Compound, System, Functional, Remark, Result
hydroxylated α-cristobalite SiO2(101) with 4.9 single silanols per nm², "reaction O-MoOCl3* + H2O → O-MoCl3(OH)2* (addition across a double bond; following O-H* + MoOCl4 → O-MoOCl3* + HCl; the grafted Mo is bonded to one O of the surface), A = 1.63 nm² per surface cell", HSE06-D3(BJ)//r2SCAN+rVV10, not checked against measurements; a higher saddle may lie on the way, "Ea from the adsorbed state 1.89 eV; TS energy vs. separated reactants 1.04 eV; Ea,rev 0.64 eV"
Si(110) surface with each topmost Si atom bonded to one H atom, "etch step (*Si)(*SiH)2Si(OH) + HF(g) → (*Si)(*SiH)SiF(OH) + *SiH2 (HF breaking the Si-Si chain bond), simulation cell of 1.25 nm²", HSE06-D3(BJ)//r2SCAN+rVV10 with a CCSD(T) cluster correction, r2SCAN+rVV10 missed its lab check on barriers, "Ea (from the adsorbed state) 2.20 eV; ETS (relative to separated reactants) 1.81 eV; Ea,rev 2.01 eV"